Computed values

According to harmonic transition-state theory on optB88-vdW//rev-vdW-DF2, the elementary step Ta(NH3)F5* → Ta(NH2)(HF)F4* on the N termination of ε-TaN(10-11) (remark: the same calculation in rev-vdW-DF2 missed its lab check on barriers; the barrier may be far too high, as the path may not begin at the reactant's lowest pose; only an estimate, as no saddle converged) has a 200 °C forward rate constant, log10(k/s⁻¹) of -13.1, a 300 °C forward rate constant, log10(k/s⁻¹) of -8.5, a 400 °C forward rate constant, log10(k/s⁻¹) of -5.2 and a log10 k_b(300 °C) in s⁻¹, backward reaction of 1.3.
According to harmonic transition-state theory on r2SCAN+rVV10//rev-vdW-DF2, the reaction C2H2* → CHC* + H* on Al/Ni-terminated NiAl(110) (remark: the same calculation in rev-vdW-DF2 missed its lab check on barriers) has a 200 °C forward rate constant, log10(k/s⁻¹) of -1.0, a 300 °C forward rate constant, log10(k/s⁻¹) of 1.5, a 400 °C forward rate constant, log10(k/s⁻¹) of 3.3, a 300 °C reverse rate constant per site at unit coverages, log10(k/s⁻¹) of 3.3 and a log10 γ at 300 °C, γ = reaction probability per gas-surface collision of 0.0.
At the harmonic transition-state theory on optB88-vdW//rev-vdW-DF2 level, CCHC(O)CHC* dissociation into CCHCO* and CHC* on Ru(0001) (remark: the same calculation in rev-vdW-DF2 missed its lab check on barriers) shows a 200 °C forward rate constant, log10(k/s⁻¹) of 1.6, a 300 °C forward rate constant, log10(k/s⁻¹) of 3.7, a 400 °C forward rate constant, log10(k/s⁻¹) of 5.2 and a 300 °C reverse rate constant per site at unit coverages, log10(k/s⁻¹) of 4.2.
According to harmonic transition-state theory on r2SCAN+rVV10//rev-vdW-DF2, the reaction CCHCHCHCC* → CCHCHCHC* + C* on Ir(211) (remark: the same calculation in rev-vdW-DF2 missed its lab check on barriers) has a 200 °C forward rate constant, log10(k/s⁻¹) of 3.0, a 300 °C forward rate constant, log10(k/s⁻¹) of 4.9, a 400 °C forward rate constant, log10(k/s⁻¹) of 6.3 and a 300 °C reverse rate constant per site at unit coverages, log10(k/s⁻¹) of 2.8.
At the harmonic transition-state theory on optB88-vdW//rev-vdW-DF2 level, the dissociation of Al(N(CH3)2)I* into AlI* and N(CH3)2* on Al/Sc-terminated Al3Sc(111) (remark: the same calculation in rev-vdW-DF2 missed its lab check on barriers) shows a 200 °C forward rate constant, log10(k/s⁻¹) of 6.2, a 300 °C forward rate constant, log10(k/s⁻¹) of 7.5, a 400 °C forward rate constant, log10(k/s⁻¹) of 8.4 and a 300 °C reverse rate constant per site at unit coverages, log10(k/s⁻¹) of 10.7.
According to harmonic transition-state theory on optB88-vdW//rev-vdW-DF2, the reaction Ir(acac)* → Ir(CH3C(O)CHC(CH2)O)* + H* on Si-terminated IrSi(011) (axes b < a < c) (acac: acetylacetonate) (remark: the same calculation in rev-vdW-DF2 missed its lab check on barriers) has a 200 °C forward rate constant, log10(k/s⁻¹) of 5.8, a 300 °C forward rate constant, log10(k/s⁻¹) of 6.8, a 400 °C forward rate constant, log10(k/s⁻¹) of 7.6 and a 300 °C reverse rate constant per site at unit coverages, log10(k/s⁻¹) of 8.5.
At the harmonic transition-state theory on r2SCAN+rVV10//rev-vdW-DF2 level, the elementary step AlH(CH3)2Br* → AlH(CH3)2* + Br* on the Al-terminated (110) surface of γ-TiAl (remark: the same calculation in rev-vdW-DF2 missed its lab check on barriers; a bond is so stretched that an adsorbate may be little more than its pieces; the barrier may be far too high, as the path may not begin at the reactant's lowest pose; an earlier saddle may be higher; the slab's lower magnetic state isn't used) shows a 200 °C forward rate constant, log10(k/s⁻¹) of 5.5, a 300 °C forward rate constant, log10(k/s⁻¹) of 6.8 and a 400 °C forward rate constant, log10(k/s⁻¹) of 7.8.
At the harmonic transition-state theory on r2SCAN+rVV10//rev-vdW-DF2 level, the reaction CH3NH* → CH3* + NH* on Mo/N-terminated β-Mo2N(001) (remark: the same calculation in rev-vdW-DF2 missed its lab check on barriers) shows a 200 °C forward rate constant, log10(k/s⁻¹) of -3.8, a 300 °C forward rate constant, log10(k/s⁻¹) of -0.8, a 400 °C forward rate constant, log10(k/s⁻¹) of 1.3 and a 300 °C reverse rate constant per site at unit coverages, log10(k/s⁻¹) of -6.4.
According to harmonic transition-state theory on rev-vdW-DF2, C2 dissociation (C2* → 2 C*) over Mo(110) (remark: this method missed its lab check on barriers) has a 200 °C forward rate constant, log10(k/s⁻¹) of -5.2, a 300 °C forward rate constant, log10(k/s⁻¹) of -2.0, a 400 °C forward rate constant, log10(k/s⁻¹) of 0.3 and a 300 °C reverse rate constant per site at unit coverages, log10(k/s⁻¹) of -1.3.
According to harmonic transition-state theory on rev-vdW-DF2, the reaction Al(CH3)2Cl* + TiF4* → Al(CH3)2ClF* + TiF3* on the Al-terminated Al3Ti(110) surface (remark: this method missed its lab check on barriers; an adsorbate has partly split; only an estimate, as no saddle converged) has a log10 of the forward rate constant in s⁻¹ at 200 °C, per site at unit coverages of 0.9, a log10 of the forward rate constant in s⁻¹ at 300 °C, per site at unit coverages of 2.8 and a log10 of the forward rate constant in s⁻¹ at 400 °C, per site at unit coverages of 4.2.
According to harmonic transition-state theory on r2SCAN+rVV10//rev-vdW-DF2, the reaction Rh(acac)(CO)2* → Rh(CO)2* + acac* on Rh(111) precovered with 10.2 Si per nm² (1.57 nm² cell, acac: acetylacetonate) (remark: the same calculation in rev-vdW-DF2 missed its lab check on clean surfaces' barriers; the slab's lower magnetic state isn't used; may be too fast, as any rise to the separated fragments isn't counted) has a 200 °C forward rate constant, log10(k/s⁻¹) of 9.5, a 300 °C forward rate constant, log10(k/s⁻¹) of 10.2, a 400 °C forward rate constant, log10(k/s⁻¹) of 10.7 and a log10 γ at 300 °C, γ = reaction probability per gas-surface collision of 0.0.
At the harmonic transition-state theory on rev-vdW-DF2 level, the reaction Ti(CH3CH(CH3)O)* → Ti* + CH3CH(CH3)O* on Si-terminated C49-TiSi2(021) (axes a < c < b) (remark: this method missed its lab check on barriers; the saddle has no imaginary mode on a rigid slab) shows a 200 °C forward rate constant, log10(k/s⁻¹) of -4.7, a 300 °C forward rate constant, log10(k/s⁻¹) of -1.8, a 400 °C forward rate constant, log10(k/s⁻¹) of 0.2 and a 300 °C reverse rate constant per site at unit coverages, log10(k/s⁻¹) of 2.9.